DFT results

r2SCAN+D3(BJ) run on Nb5O2 (I4/mmm, tetragonal) (remark: without LO-TO splitting) finished: top zone-centre optical mode = 446 cm-1
HSE06 run on cadmium tin arsenide (Amm2, orthorhombic) (remark: doubtful: it includes the strain energy of another functional's geometry) finished: E_form = -0.1 eV per atom; vs experiment: CdSnAs2 (I-42d): formation enthalpy = -60.7 kJ/mol, or -0.157 eV/atom
LDA run on Ta2Pd4Hg3 (C2/m, monoclinic) (remark: doubtful: it includes the strain energy of another functional's geometry) finished: E_form = -0.3 eV per atom
PET-OMat-S (machine-learned potential) run on Ga2Al4As3N3 (P3m1) finished: E_form = -0.4 eV per atom
PBEsol run on Ga4In3P5As2 (R3m, rhombohedral) finished: volume per atom = 23 Å³/atom
rev-vdW-DF2 run on Mo2V2STe7 (P3m1, trigonal), -0.5% uniaxial strain parallel to [0001] finished: density of states within about 0.4 eV of the Fermi energy = 0.464 states/eV per atom, spin polarization near the Fermi level = -11.72 %, largest local spin magnetic moment μ_spin = 0.808 μ_B, energy difference ΔE with respect to the unstrained lattice = 0.094 meV/atom, uniaxial stress σ (positive in tension) = -0.194 GPa
r²SCAN run on CoPd2 (I4/mmm) finished: B_0 = 171 GPa
r²SCAN run on CrMn2Pt (Fm-3m, cubic), in the unit cell of CrMn2Co (remark: doubtful) finished: single-crystal elastic constant C12 = 170.1 GPa, single-crystal elastic constant C44 = 153.1 GPa, largest local spin magnetic moment μ_spin = 3.789 μ_B, Poisson's ratio from the Hill-averaged bulk and shear moduli = 0.310
PBEsol run on tetragonal SrZrO3 (I4/mcm) finished: E_form = -3.4 eV per atom; vs experiment: SrZrO3 (Pnma): formation enthalpy = -1778.2 kJ/mol (298 K)
SevenNet-0 (machine-learned potential) run on CoPd4Ni2Cu (P4mm, tetragonal), (001) in-plane biaxial strain of +1% finished: volume per atom = 14 Å³/atom
r2SCAN+rVV10 run on TaNbHf2Se6Te2 (P3m1, trigonal) finished: density of states within about 0.4 eV of the Fermi energy = 0.376 states/eV per atom
r²SCAN run on GaAlAs2 (C2/m) finished: ρ = 4.377 g/cc, mean NN distance = 2.464 Å, unit-cell parameter a = 13.58 Å, lattice parameter b = 4.019 Å, unit cell dimension c = 6.957 Å, lattice angle β of the conventional cell = 99.86 deg
HSE06 run on InTlF6 (R-3, rhombohedral), in the unit cell of BiTlF6 finished: electron effective mass = 0.49 m0
PBEsol run on BaZrAs2 (P6_3/mmc, hexagonal) finished: E_form = -1.1 eV per atom
rev-vdW-DF2 run on manganese ditelluride (P6_3mc, hexagonal), in the unit cell of TiTe2 finished: density of states within about 0.2 eV of the Fermi energy = 0.692 states/eV per atom, spin polarization near the Fermi level = -17.88 %, largest local spin magnetic moment μ_spin = 2.884 μ_B; vs experiment: unstrained MnTe2 (pyrite, Pa-3): ordered moment = 5 μB (for Mn)
PBEsol run on Ti2WAl2 (C2/m, monoclinic), at 5 GPa finished: density of states within about 0.2 eV of the Fermi energy = 0.678 states/eV per atom
PET-MAD-S 1.6 (machine-learned potential) run on Al3Ga3P2As4 (P3m1, trigonal) (remark: without LO-TO splitting) finished: top zone-centre optical mode = 444 cm-1
HSE06 run on BaLiBiTe3 (P2_1/m, monoclinic) finished: calculated band-gap energy = 1.7 eV
HSE06 run on Li2UF8 (I4/mmm, tetragonal) finished: calculated band-gap energy = 4.7 eV
LDA run on zinc metasilicate (Ibam, orthorhombic), +2% strain along [001], no Poisson relaxation finished: calculated E_g^dir = 3.410 eV
r²SCAN run on HfTaSe3Te (Pm, monoclinic) finished: density of states within about 0.4 eV of the Fermi energy = 0.420 states/eV per atom
HSE06 run on La2Cu2Se5 (P42/m) finished: calculated band-gap energy = 0.0 eV
rVV10 run on TaW3S7Te (P3m1, trigonal) finished: volume per atom = 20 Å³/atom
HISS+SOC run on AgAuNiSb (P3m1, trigonal) finished: volume per atom = 18 Å³/atom